First-principles data

RPBE run on cubic CuBe in Pm-3m, tensile axis ∥ [111], all other σij = 0 (remark: past the first instability in r2SCAN) finished: true stress at 27.5% elongation = 22.8 GPa
DFT (r2SCAN) run on cubic NbN in Fm-3m, tensile axis ∥ [211], all other σij = 0 (remark: in r2SCAN the structure is unstable, or nearly so, even before it's strained) finished: true stress at 15% elongation = 25.4 GPa, true stress at 17.5% elongation = 30.3 GPa, true stress at 20% elongation = 34.5 GPa, true stress at 22.5% elongation = 37.3 GPa, true stress at 25% elongation = 38.0 GPa, true stress at 26.2% elongation = 37.6 GPa
DFT (r2SCAN) run on hexagonal ZnO in P63mc, wurtzite-type, uniaxial tension along [0001] superimposed on a constant 8 GPa hydrostatic pressure, other stresses relaxed, stress and strain excluding the hydrostatic preload finished: true stress at 1% elongation = 1.42 GPa, true stress at 2.5% elongation = 3.56 GPa, true stress at 5% elongation = 7.79 GPa, true stress at 7.5% elongation = 12.8 GPa, true stress at 10% elongation = 18.3 GPa, true stress at 12.5% elongation = 24.1 GPa
DFT (r2SCAN) run on InP in F-43m, ordered alloy with B on 1 of 8 In sites, neutral In7BP8 cell of symmetry F-43m, in tension along [111], other stresses relaxed finished: true stress at 1% elongation = 1.19 GPa, true stress at 2.5% elongation = 2.89 GPa, true stress at 3.8% elongation = 4.20 GPa, true stress at 4.4% elongation = 4.76 GPa, true stress at 5% elongation = 5.13 GPa
DFT (r2SCAN) run on cubic RhAl in Pm-3m, tensile axis ∥ [100], all other σij = 0 finished: true stress at 1% elongation = 2.67 GPa, true stress at 2.5% elongation = 5.12 GPa, true stress at 5% elongation = 7.15 GPa, true stress at 7.5% elongation = 10.0 GPa, true stress at 10% elongation = 12.8 GPa, true stress at 12.5% elongation = 15.2 GPa
DFT (r2SCAN) run on Mo2C in Pbcn, ζ-Fe2N-type structure, axes a < c < b, in tension along [001], other stresses relaxed finished: true stress at 1% elongation = 3.86 GPa, true stress at 2.5% elongation = 9.31 GPa, true stress at 5% elongation = 17.5 GPa, true stress at 7.5% elongation = 24.3 GPa, true stress at 10% elongation = 29.5 GPa, true stress at 12.5% elongation = 33.1 GPa
RPBE run on hexagonal Be in P63/mmc, tensile axis ∥ [2-1-10], all other σij = 0 finished: true stress at 1% elongation = 2.81 GPa, true stress at 2.5% elongation = 6.61 GPa, true stress at 5% elongation = 11.8 GPa, true stress at 7.5% elongation = 15.8 GPa, true stress at 10% elongation = 18.7 GPa, true stress at 12.5% elongation = 20.6 GPa
RPBE run on BeTe in F-43m, in tension along [111], other stresses relaxed finished: true stress at 1% elongation = 1.07 GPa, true stress at 2.5% elongation = 2.60 GPa, true stress at 5% elongation = 4.87 GPa, true stress at 7.5% elongation = 6.73 GPa, true stress at 10% elongation = 8.01 GPa, true stress at 12.5% elongation = 8.49 GPa